Relaxed structures from a DFT study of HCOOH adsorbed on Ru(0001) precovered with 1.3 hfac per nm²

They can include metastable forms and reference structures, such as a clean host or a free molecule. Learned potentials proposed many of the starting structures, and made any amorphous part.

A slab (C11F12H4O6Ru100), relaxed in rev-vdW-DF2 with the first 50 atoms held:
133
Lattice="13.5531 0 0 -6.7765 11.7373 0 0 0 25" pbc="T T F"
Ru 0 1.565 6
Ru 2.711 1.565 6
Ru 5.421 1.565 6
Ru 8.132 1.565 6
Ru 10.842 1.565 6
Ru -1.355 3.912 6
Ru 1.355 3.912 6
Ru 4.066 3.912 6
Ru 6.777 3.912 6
Ru 9.487 3.912 6
Ru -2.711 6.26 6
Ru 0 6.26 6
Ru 2.711 6.26 6
Ru 5.421 6.26 6
Ru 8.132 6.26 6
Ru -4.066 8.607 6
Ru -1.355 8.607 6
Ru 1.355 8.607 6
Ru 4.066 8.607 6
Ru 6.776 8.607 6
Ru -5.421 10.955 6
Ru -2.711 10.955 6
Ru 0 10.955 6
Ru 2.711 10.955 6
Ru 5.421 10.955 6
Ru 1.355 0.782 8.138
Ru 4.066 0.782 8.138
Ru 6.777 0.782 8.138
Ru 9.487 0.782 8.138
Ru 12.198 0.782 8.138
Ru 0 3.13 8.138
Ru 2.711 3.13 8.138
Ru 5.421 3.13 8.138
Ru 8.132 3.13 8.138
Ru 10.843 3.13 8.138
Ru -1.355 5.477 8.138
Ru 1.355 5.477 8.138
Ru 4.066 5.477 8.138
Ru 6.777 5.477 8.138
Ru 9.487 5.477 8.138
Ru -2.711 7.825 8.138
Ru 0 7.825 8.138
Ru 2.711 7.825 8.138
Ru 5.421 7.825 8.138
Ru 8.132 7.825 8.138
Ru -4.066 10.172 8.138
Ru -1.355 10.172 8.138
Ru 1.355 10.172 8.138
Ru 4.066 10.172 8.138
Ru 6.777 10.172 8.138
Ru 5.412 1.564 10.246
Ru 10.836 1.549 10.283
Ru 0 1.557 10.27
Ru 2.705 1.567 10.266
Ru 8.128 1.571 10.265
Ru -1.346 3.915 10.273
Ru 1.371 3.914 10.293
Ru 4.068 3.916 10.271
Ru 6.777 3.909 10.271
Ru 9.484 3.913 10.304
Ru -2.702 6.27 10.258
Ru 0.004 6.263 10.278
Ru 2.707 6.258 10.29
Ru 5.425 6.26 10.28
Ru 8.122 6.258 10.283
Ru -4.071 8.608 10.268
Ru -1.346 8.624 10.253
Ru 1.36 8.597 10.285
Ru 4.076 8.61 10.286
Ru 6.768 8.61 10.283
Ru -5.421 10.949 10.273
Ru -2.717 10.951 10.262
Ru 0.011 10.954 10.263
Ru 2.716 10.954 10.282
Ru 5.428 10.95 10.285
Ru 12.21 0.739 12.334
Ru 1.36 0.773 12.333
Ru 4.031 0.762 12.316
Ru 0.049 3.075 12.309
Ru 2.717 3.107 12.338
Ru 10.905 3.086 12.337
Ru 4.035 5.488 12.334
Ru 9.562 5.516 12.325
Ru 2.753 7.85 12.338
Ru 5.427 7.815 12.338
Ru 8.111 7.843 12.333
Ru 1.363 10.149 12.333
Ru -4.065 10.183 12.332
Ru -1.363 10.213 12.32
Ru 4.068 10.168 12.337
Ru 6.787 10.167 12.342
Ru 6.732 0.739 12.376
Ru 9.466 0.795 12.353
Ru 5.368 3.121 12.402
Ru 8.182 3.156 12.438
Ru -1.341 5.436 12.382
Ru 1.357 5.446 12.377
Ru 6.816 5.462 12.357
Ru -2.721 7.887 12.366
Ru 0.021 7.875 12.423
O 8.636 1.834 14.085
O 7.281 4.288 14.091
O 0.016 5.598 14.066
O -2.838 5.719 14.142
C 7.394 1.251 14.329
C 6.135 3.544 14.348
C -2.671 7.1 14.331
C 6.204 2.095 14.434
O 11.29 2.586 14.409
C -0.045 6.954 14.365
C -1.32 7.648 14.449
H 5.371 1.628 14.963
F 4.858 5.465 15.041
F 8.596 7.378 15.016
H -1.271 8.605 14.973
F 2.24 7.018 15.128
F 1.735 11.06 15.19
H 10.447 4.681 15.251
C 7.513 0.207 15.432
C 5.251 4.208 15.402
C -3.658 7.628 15.366
C 10.846 2.823 15.549
C 0.951 7.294 15.473
F 4.127 3.495 15.646
F -3.54 8.959 15.565
F -0.412 11.246 15.61
F 0.898 8.593 15.829
O 10.358 3.945 15.969
H 10.876 2.034 16.317
F 7.807 0.802 16.621
F 5.919 4.336 16.571
F 0.683 6.554 16.578
F -3.471 7.018 16.565

A slab (C11F12H4O6Ru100), relaxed in rev-vdW-DF2 with the first 50 atoms held:
133
Lattice="13.5531 0 0 -6.7765 11.7373 0 0 0 25" pbc="T T F"
Ru 0 1.565 6
Ru 2.711 1.565 6
Ru 5.421 1.565 6
Ru 8.132 1.565 6
Ru 10.842 1.565 6
Ru -1.355 3.912 6
Ru 1.355 3.912 6
Ru 4.066 3.912 6
Ru 6.777 3.912 6
Ru 9.487 3.912 6
Ru -2.711 6.26 6
Ru 0 6.26 6
Ru 2.711 6.26 6
Ru 5.421 6.26 6
Ru 8.132 6.26 6
Ru -4.066 8.607 6
Ru -1.355 8.607 6
Ru 1.355 8.607 6
Ru 4.066 8.607 6
Ru 6.776 8.607 6
Ru -5.421 10.955 6
Ru -2.711 10.955 6
Ru 0 10.955 6
Ru 2.711 10.955 6
Ru 5.421 10.955 6
Ru 1.355 0.782 8.138
Ru 4.066 0.782 8.138
Ru 6.777 0.782 8.138
Ru 9.487 0.782 8.138
Ru 12.198 0.782 8.138
Ru 0 3.13 8.138
Ru 2.711 3.13 8.138
Ru 5.421 3.13 8.138
Ru 8.132 3.13 8.138
Ru 10.843 3.13 8.138
Ru -1.355 5.477 8.138
Ru 1.355 5.477 8.138
Ru 4.066 5.477 8.138
Ru 6.777 5.477 8.138
Ru 9.487 5.477 8.138
Ru -2.711 7.825 8.138
Ru 0 7.825 8.138
Ru 2.711 7.825 8.138
Ru 5.421 7.825 8.138
Ru 8.132 7.825 8.138
Ru -4.066 10.172 8.138
Ru -1.355 10.172 8.138
Ru 1.355 10.172 8.138
Ru 4.066 10.172 8.138
Ru 6.777 10.172 8.138
Ru 4.062 8.596 10.25
Ru 2.684 10.959 10.246
Ru 5.428 10.971 10.25
Ru 0.002 1.578 10.278
Ru 2.704 1.572 10.273
Ru 5.413 1.556 10.252
Ru 8.128 1.57 10.278
Ru 10.834 1.565 10.274
Ru -1.355 3.906 10.277
Ru 1.368 3.909 10.294
Ru 4.048 3.914 10.259
Ru 6.793 3.915 10.261
Ru 9.497 3.915 10.284
Ru 5.419 6.25 10.268
Ru -2.716 6.254 10.27
Ru 0.004 6.25 10.286
Ru 2.694 6.268 10.293
Ru 8.129 6.254 10.295
Ru -4.066 8.604 10.286
Ru -1.352 8.604 10.279
Ru 1.363 8.614 10.274
Ru 6.788 8.603 10.27
Ru -2.708 10.941 10.282
Ru -5.423 10.955 10.29
Ru -0.006 10.952 10.275
Ru 1.297 0.791 12.318
Ru 4.083 0.772 12.333
Ru 6.785 0.794 12.319
Ru 9.477 0.804 12.328
Ru 12.188 0.809 12.328
Ru -0.016 3.139 12.344
Ru 5.458 3.122 12.31
Ru 8.155 3.116 12.341
Ru 10.848 3.125 12.344
Ru -1.37 5.468 12.335
Ru 1.341 5.46 12.338
Ru 4.115 5.495 12.332
Ru 9.506 5.451 12.334
Ru -2.672 7.797 12.314
Ru -0.02 7.788 12.331
Ru 5.463 7.87 12.322
Ru -1.354 10.163 12.319
Ru 4.063 10.211 12.284
Ru 6.721 5.461 12.379
Ru 8.186 7.825 12.379
Ru -4.056 10.156 12.352
Ru 1.346 10.17 12.38
Ru 6.707 10.158 12.358
Ru 2.711 7.83 12.479
Ru 2.701 3.102 12.561
O 5.304 5.169 14.082
O 5.756 9.095 14.055
C 5.122 3.773 14.3
C 4.446 9.6 14.277
O 1.406 9.748 14.352
O 3.755 1.035 14.497
C 2.984 2.244 14.534
C 3.662 3.506 14.5
O 8.383 8.079 14.473
C 3.496 8.463 14.479
C 2.071 8.594 14.519
O -4.184 10.119 14.467
H 3.21 0.245 14.758
H 3.133 4.319 15.015
F -0.003 7.524 15.034
H 3.921 7.585 14.984
C -4.724 9.111 15.041
F 1.121 0.963 15.239
F 7.346 3.706 15.189
F 5.426 11.603 15.155
C 6.055 3.332 15.427
C 1.303 7.64 15.431
C 4.502 10.627 15.406
C 1.842 2.094 15.521
F 1 3.14 15.519
F 1.821 6.385 15.47
F 6.053 1.996 15.616
F 3.325 11.238 15.627
H -4.792 9.151 16.142
F 5.698 3.907 16.607
F 4.882 10.038 16.575
F 1.282 8.106 16.696
F 2.308 1.938 16.785

A slab (C11F12H4O6Ru100), relaxed in rev-vdW-DF2 with the first 50 atoms held:
133
Lattice="13.5531 0 0 -6.7765 11.7373 0 0 0 25" pbc="T T F"
Ru 0 1.565 6
Ru 2.711 1.565 6
Ru 5.421 1.565 6
Ru 8.132 1.565 6
Ru 10.842 1.565 6
Ru -1.355 3.912 6
Ru 1.355 3.912 6
Ru 4.066 3.912 6
Ru 6.777 3.912 6
Ru 9.487 3.912 6
Ru -2.711 6.26 6
Ru 0 6.26 6
Ru 2.711 6.26 6
Ru 5.421 6.26 6
Ru 8.132 6.26 6
Ru -4.066 8.607 6
Ru -1.355 8.607 6
Ru 1.355 8.607 6
Ru 4.066 8.607 6
Ru 6.776 8.607 6
Ru -5.421 10.955 6
Ru -2.711 10.955 6
Ru 0 10.955 6
Ru 2.711 10.955 6
Ru 5.421 10.955 6
Ru 1.355 0.782 8.138
Ru 4.066 0.782 8.138
Ru 6.777 0.782 8.138
Ru 9.487 0.782 8.138
Ru 12.198 0.782 8.138
Ru 0 3.13 8.138
Ru 2.711 3.13 8.138
Ru 5.421 3.13 8.138
Ru 8.132 3.13 8.138
Ru 10.843 3.13 8.138
Ru -1.355 5.477 8.138
Ru 1.355 5.477 8.138
Ru 4.066 5.477 8.138
Ru 6.777 5.477 8.138
Ru 9.487 5.477 8.138
Ru -2.711 7.825 8.138
Ru 0 7.825 8.138
Ru 2.711 7.825 8.138
Ru 5.421 7.825 8.138
Ru 8.132 7.825 8.138
Ru -4.066 10.172 8.138
Ru -1.355 10.172 8.138
Ru 1.355 10.172 8.138
Ru 4.066 10.172 8.138
Ru 6.777 10.172 8.138
Ru -5.422 10.962 10.248
Ru -0.007 1.571 10.262
Ru 2.712 1.571 10.263
Ru 5.409 1.555 10.255
Ru 8.132 1.556 10.267
Ru 10.846 1.559 10.294
Ru -1.345 3.917 10.276
Ru 1.36 3.914 10.28
Ru 4.067 3.917 10.273
Ru 6.775 3.896 10.265
Ru 9.495 3.902 10.288
Ru -2.693 6.269 10.274
Ru 0.007 6.261 10.275
Ru 2.707 6.266 10.28
Ru 5.419 6.267 10.286
Ru 8.124 6.266 10.284
Ru -4.072 8.605 10.27
Ru -1.353 8.601 10.283
Ru 1.359 8.598 10.287
Ru 4.068 8.604 10.279
Ru 6.78 8.612 10.265
Ru -2.706 10.945 10.266
Ru 0.01 10.953 10.282
Ru 2.711 10.958 10.287
Ru 5.418 10.955 10.276
Ru 1.355 0.823 12.316
Ru 4.026 0.77 12.322
Ru 12.222 0.772 12.331
Ru 0.035 3.138 12.326
Ru 2.707 3.124 12.335
Ru 6.795 5.4 12.329
Ru -1.319 5.497 12.329
Ru 1.364 5.478 12.34
Ru 4.039 5.488 12.333
Ru 9.541 5.478 12.291
Ru -0.001 7.821 12.339
Ru 2.726 7.823 12.337
Ru 1.356 10.125 12.339
Ru -1.332 10.174 12.331
Ru 4.039 10.191 12.333
Ru 6.727 0.726 12.406
Ru 9.513 0.791 12.364
Ru 5.373 3.111 12.393
Ru 8.169 3.146 12.391
Ru 10.89 3.166 12.382
Ru -2.729 7.812 12.37
Ru 5.458 7.803 12.356
Ru 8.139 7.75 12.444
Ru -4.049 10.221 12.39
Ru 6.758 10.235 12.395
O 8.69 1.814 14.053
O 7.311 4.24 14.116
O -4.043 7.996 14.085
O 6.708 7.998 14.082
C 7.474 1.207 14.346
C 6.157 3.469 14.342
C -4.142 9.361 14.34
C 6.795 9.363 14.336
C -5.452 9.999 14.433
C 6.269 2.018 14.452
O 11.096 3.18 14.529
H 5.447 1.538 14.987
H 8.777 4.105 15.038
F 4.5 9.523 15.05
H -5.448 10.952 14.966
F 4.897 5.383 15.067
F 1.704 10.879 15.08
F -1.91 9.347 15.191
C 5.276 4.118 15.406
C -3.171 9.776 15.439
C 5.789 9.809 15.396
C 7.667 0.173 15.453
F 4.149 3.406 15.639
C 10.583 3.536 15.597
F -3.132 11.124 15.602
F 5.852 11.144 15.626
O 9.417 4.079 15.816
F -0.273 11.376 15.867
F 8.26 0.752 16.529
H 11.159 3.42 16.53
F 5.945 4.221 16.581
F -3.538 9.241 16.63
F 6.02 9.181 16.571

A slab (C11F12H4O6Ru100), relaxed in rev-vdW-DF2 with the first 50 atoms held:
133
Lattice="13.5531 0 0 -6.7765 11.7373 0 0 0 25" pbc="T T F"
Ru 0 1.565 6
Ru 2.711 1.565 6
Ru 5.421 1.565 6
Ru 8.132 1.565 6
Ru 10.842 1.565 6
Ru -1.355 3.912 6
Ru 1.355 3.912 6
Ru 4.066 3.912 6
Ru 6.777 3.912 6
Ru 9.487 3.912 6
Ru -2.711 6.26 6
Ru 0 6.26 6
Ru 2.711 6.26 6
Ru 5.421 6.26 6
Ru 8.132 6.26 6
Ru -4.066 8.607 6
Ru -1.355 8.607 6
Ru 1.355 8.607 6
Ru 4.066 8.607 6
Ru 6.776 8.607 6
Ru -5.421 10.955 6
Ru -2.711 10.955 6
Ru 0 10.955 6
Ru 2.711 10.955 6
Ru 5.421 10.955 6
Ru 1.355 0.782 8.138
Ru 4.066 0.782 8.138
Ru 6.777 0.782 8.138
Ru 9.487 0.782 8.138
Ru 12.198 0.782 8.138
Ru 0 3.13 8.138
Ru 2.711 3.13 8.138
Ru 5.421 3.13 8.138
Ru 8.132 3.13 8.138
Ru 10.843 3.13 8.138
Ru -1.355 5.477 8.138
Ru 1.355 5.477 8.138
Ru 4.066 5.477 8.138
Ru 6.777 5.477 8.138
Ru 9.487 5.477 8.138
Ru -2.711 7.825 8.138
Ru 0 7.825 8.138
Ru 2.711 7.825 8.138
Ru 5.421 7.825 8.138
Ru 8.132 7.825 8.138
Ru -4.066 10.172 8.138
Ru -1.355 10.172 8.138
Ru 1.355 10.172 8.138
Ru 4.066 10.172 8.138
Ru 6.777 10.172 8.138
Ru 5.405 1.56 10.244
Ru -2.708 6.245 10.236
Ru -0.005 1.57 10.267
Ru 2.705 1.563 10.268
Ru 8.13 1.561 10.265
Ru 10.847 1.559 10.296
Ru -1.341 3.914 10.281
Ru 1.36 3.916 10.279
Ru 4.066 3.925 10.27
Ru 6.776 3.905 10.272
Ru 9.492 3.894 10.297
Ru 0.003 6.264 10.28
Ru 2.712 6.268 10.278
Ru 5.43 6.263 10.29
Ru 8.128 6.25 10.258
Ru -4.064 8.614 10.255
Ru -1.355 8.601 10.28
Ru 1.363 8.601 10.292
Ru 4.073 8.61 10.285
Ru 6.783 8.606 10.28
Ru -2.704 10.95 10.266
Ru 0.007 10.948 10.284
Ru 2.721 10.949 10.29
Ru -5.43 10.953 10.271
Ru 5.422 10.957 10.281
Ru 1.351 0.839 12.324
Ru 4.027 0.823 12.31
Ru 12.219 0.768 12.335
Ru 0.037 3.147 12.334
Ru 2.706 3.133 12.333
Ru -1.325 5.494 12.32
Ru 1.365 5.485 12.337
Ru 4.042 5.499 12.335
Ru 9.531 5.497 12.29
Ru 0.033 7.808 12.342
Ru 2.727 7.828 12.343
Ru 5.416 7.813 12.346
Ru 1.359 10.146 12.337
Ru 4.076 10.183 12.333
Ru 6.737 0.751 12.376
Ru 9.503 0.794 12.365
Ru 5.375 3.123 12.387
Ru 8.162 3.139 12.394
Ru 10.892 3.161 12.379
Ru 6.808 5.443 12.354
Ru -2.691 7.796 12.375
Ru 8.142 7.804 12.376
Ru -1.405 10.167 12.356
Ru 6.821 10.19 12.366
Ru -4.065 10.258 12.436
O 8.676 1.78 14.085
O 7.295 4.224 14.125
O -5.491 9.939 14.115
O -2.638 9.925 14.121
C 7.447 1.183 14.334
C 6.141 3.454 14.345
C 6.247 2.002 14.439
C -2.76 8.566 14.363
C 8.173 8.584 14.374
O 11.085 3.218 14.531
C -4.077 7.951 14.465
H 5.415 1.52 14.955
H 8.751 4.121 15.016
H 9.469 6.982 14.968
F -0.46 8.34 15.044
F 5.854 8.292 14.973
F 1.602 10.791 14.984
F 4.834 5.341 15.077
C 7.565 0.083 15.385
C 5.247 4.086 15.41
C -1.751 8.072 15.396
C 7.148 8.117 15.402
F 4.136 3.349 15.644
C 10.59 3.647 15.579
F -1.837 6.729 15.594
F 7.29 6.811 15.709
F -0.405 11.283 15.704
O 9.415 4.187 15.775
F 8.116 0.573 16.523
H 11.185 3.615 16.506
F 7.259 8.825 16.547
F 5.916 4.2 16.584
F -1.952 8.666 16.595
